Calculations on PrSiB3 (space group P4/mbm) with DFT-PBE yield a calculated density of 5.10 g/cc, a decomposition energy (negative if stable) of 83 meV/atom and a density of states at the Fermi level of 0.20 per eV per atom.
Calculations on Co1 Mg1 O3 (space group P1̄, #2) with r2SCAN+U yield a calculated density of 4.65 g/cc and a decomposition energy (negative if stable) of 97 meV/atom.
With DFT-PBE, we obtain for Ta5B12 (space group P6/mmm) a calculated density of 10.66 g/cc, a decomposition energy (negative if stable) of -48 meV/atom, a cohesive energy of 7.47 eV atom⁻¹ and a density of states at the Fermi level of 0.18 per eV per atom.
Calculations on florenskyite (TiFeP) with r2SCAN+rVV10 yield a calculated density of 6.16 g/cc, a decomposition energy (negative if stable) of 11 meV/atom, a cohesive energy of 5.46 eV atom⁻¹ and a density of states at the Fermi level of 0.45 per eV per atom.
Calculations on Nb1 Sn2 (space group Fddd, #70) with DFT (r2SCAN) yield a calculated density of 8.12 g/cc, a decomposition energy (negative if stable) of -2 meV/atom, a cohesive energy of 4.43 eV atom⁻¹ and a density of states at the Fermi level of 0.54 per eV per atom. In experiments on Nb1 Sn2 (Fddd), the density is 8.08 g/cm³.
With DFT-PBE, we obtain for F6 Fe2 Li1 (space group C2/m, #12) a calculated density of 3.60 g/cc, a decomposition energy (negative if stable) of 43 meV/atom and a cohesive energy of 4.32 eV atom⁻¹.
With DFT (r2SCAN), we obtain for GaTaO₄ (gallium tantalate) (space group I4₁md, #109) a calculated density of 8.03 g/cc and a cohesive energy of 6.34 eV atom⁻¹.
With DFT (r2SCAN), we obtain for YOCl (space group R-3m) a calculated density of 3.90 g/cc, a decomposition energy (negative if stable) of -101 meV/atom and a cohesive energy of 6.19 eV atom⁻¹.
With DFT (r2SCAN), we obtain for La3Ni2O7 (space group Cmcm) a calculated density of 7.12 g/cc.
Calculations on Cu1 F6 Sr2 (space group Cmce, #64) with r2SCAN+rVV10 yield a calculated density of 4.43 g/cc, a decomposition energy (negative if stable) of 3 meV/atom and a cohesive energy of 4.96 eV atom⁻¹. When Cu1 F6 Sr2 (P-4b2) is measured, the density is 4.29 g/cm³ (powder, direct density measurement).
Calculations on Cu1 Hg2 I6 K1 (space group C2, #5) with r2SCAN+rVV10 yield a calculated density of 5.07 g/cc, a decomposition energy (negative if stable) of 47 meV/atom and a cohesive energy of 2.06 eV atom⁻¹.
Calculations on Ba1 O8 Sr2 V2 (space group R3̄m, #166) with DFT (r2SCAN) yield a calculated density of 4.77 g/cc, a decomposition energy (negative if stable) of 0 meV/atom and a cohesive energy of 6.03 eV atom⁻¹.
Calculations on Ba2NiUO6 (space group Fm-3m) with DFT (r2SCAN) yield a calculated density of 7.66 g/cc and a cohesive energy of 6.07 eV atom⁻¹.
Calculations on Li2MnTeO6 (space group P-31c) with r2SCAN+U yield a calculated density of 4.70 g/cc and a decomposition energy (negative if stable) of -39 meV/atom.
With DFT (r2SCAN), we obtain for Co7 Ir4 Mn5 Zr4 (space group I4̄, #82) a calculated density of 10.34 g/cc, a cohesive energy of 5.43 eV atom⁻¹ and a density of states at the Fermi level of 0.28 per eV per atom.
With r2SCAN+U, we obtain for Fe3 Li2 O12 Te2 (space group R3̄, #148) a calculated density of 5.47 g/cc and a decomposition energy (negative if stable) of 112 meV/atom.
Calculations on K1 N1 Yb3 (space group P6₃/mmc, #194) with DFT (r2SCAN) yield a calculated density of 5.52 g/cc, a decomposition energy (negative if stable) of 282 meV/atom, a cohesive energy of 2.72 eV atom⁻¹ and a density of states at the Fermi level of 0.96 per eV per atom.
Calculations on Ni2 Pt3 Sr1 (space group P6/mmm, #191) with DFT (r2SCAN) yield a calculated density of 12.93 g/cc, a decomposition energy (negative if stable) of 23 meV/atom, a cohesive energy of 5.20 eV atom⁻¹ and a density of states at the Fermi level of 0.59 per eV per atom.
With DFT (r2SCAN), we obtain for BiFeO3 (space group C2/c) a calculated density of 6.59 g/cc, a decomposition energy (negative if stable) of 24 meV/atom and a cohesive energy of 4.56 eV atom⁻¹. Measurements on BiFeO3 (rhombohedral R3c) find a density of 8.33 g/cm³ (powder, X-ray density, XRD Rietveld).
With DFT (r2SCAN), we obtain for K₄V₂O₇ (potassium pyrovanadate) (space group C2/m, #12) a calculated density of 2.73 g/cc, a decomposition energy (negative if stable) of -14 meV/atom and a cohesive energy of 4.98 eV atom⁻¹.
Calculations on P1 Rh1 V1 (space group Pnma, #62) with DFT-PBE yield a calculated density of 7.75 g/cc, a decomposition energy (negative if stable) of -3 meV/atom, a cohesive energy of 5.66 eV atom⁻¹ and a density of states at the Fermi level of 0.34 per eV per atom.
With DFT (r2SCAN), we obtain for Ba3 Er4 O9 (space group P3, #143) a calculated density of 7.50 g/cc and a decomposition energy (negative if stable) of 101 meV/atom.
With DFT (r2SCAN), we obtain for hexagonal rubidium hexafluorogermanate (space group P6₃mc, #186) a calculated density of 4.05 g/cc, a decomposition energy (negative if stable) of -63 meV/atom and a cohesive energy of 4.19 eV atom⁻¹.
With DFT (r2SCAN), we obtain for Na₃SbO₄ (sodium orthoantimonate) (space group P2/c, #13) a calculated density of 4.36 g/cc, a decomposition energy (negative if stable) of -95 meV/atom and a cohesive energy of 3.97 eV atom⁻¹.
Calculations on As1 Rb1 Zn1 (space group P6̄m2, #187) with DFT (r2SCAN) yield a calculated density of 4.41 g/cc, a decomposition energy (negative if stable) of -85 meV/atom and a cohesive energy of 2.27 eV atom⁻¹.
With r2SCAN+rVV10, we obtain for Ca₃As₂ (calcium arsenide) (space group R3̄c, #167) a calculated density of 2.92 g/cc, a decomposition energy (negative if stable) of 62 meV/atom and a cohesive energy of 3.87 eV atom⁻¹. Experimentally, Ca3As2 (phase not stated) has a density of 3.031 g/cm³ (298 K).
Calculations on TlAg2AsS4 (space group I-42m) with r2SCAN+rVV10 yield a calculated density of 5.61 g/cc and a cohesive energy of 3.23 eV atom⁻¹.
With DFT-PBE, we obtain for Lu1 O6 Sc3 (space group C2/c, #15) a calculated density of 5.04 g/cc and a cohesive energy of 6.99 eV atom⁻¹.
Calculations on Rb3(OH)3·2H2O (space group P1) with r2SCAN+rVV10 yield a calculated density of 3.14 g/cc and a decomposition energy (negative if stable) of 10 meV/atom.
Calculations on Br6 La1 Rb3 (space group R3̄c, #167) with DFT (r2SCAN) yield a calculated density of 3.44 g/cc, a decomposition energy (negative if stable) of 28 meV/atom and a cohesive energy of 3.54 eV atom⁻¹.
With DFT (r2SCAN), we obtain for Ba2 O6 V1 Y1 (space group Cmc2₁, #36) a calculated density of 4.87 g/cc and a cohesive energy of 6.18 eV atom⁻¹.
Calculations on K4 Li1 Sn3 Tl1 (space group Cc, #9) with DFT-PBE yield a calculated density of 3.50 g/cc and a cohesive energy of 2.11 eV atom⁻¹.